Compound & Symmetry & Case & Theory & Mean Fermi velocity [×10⁵ m/s] \\
\hline
YNiGe & No. 62 & r²SCAN meta-GGA geometry, axes labelled c, a, b from longest to shortest & r²SCAN + SOC & 4.16 \\